DFT results

Calculations on the band of the scissor of AsH2 bonded to Si (one mode per cell) at the reacting site after the step AsH3(g) → AsH2* + H* (at an adatom and the nearest rest atom (bare Si and bare Si)) on clean Si(111)(2×2) with adatoms (1.5 nm² cell) with DFT (PBEsol) (remark: not checked against measurements; the product may have lower forms; rough, from few k-points) yield a per-cell infrared absorption intensity summed over x and y in the surface plane of 7.2 km/mol.

Calculations on a Zn atom (bonded to 3 O; to 4 O without the defect; 2.53 Å from the defect) at an O vacancy (charge 0; the missing O was bonded to 3 In and 1 Zn; nearest metals In at 1.8 Å, In at 2.0 Å, Zn at 2.5 Å, In at 2.7 Å and In at 3.5 Å) in amorphous In-Zn oxide (In:Zn = 1:3) with DFT (r2SCAN) (remark: such values missed their lab check; a learned potential made the glass; it may ionize in a larger cell) yield a ⁶⁷Zn quadrupole coupling C_Q (eQV_zz/h) of 33.1 MHz and a η_Q of 0.84.